DFT results

Compound, Case, Theory, Remark, Mixing energy relative to isostructural NbS2 and NbSe2 sheets [meV per atom]
ordered NbSe1.5S0.5, 2D slab, GFN1-xTB (tight binding), doubtful: the cell and its end members may not have kept one structure, -10.50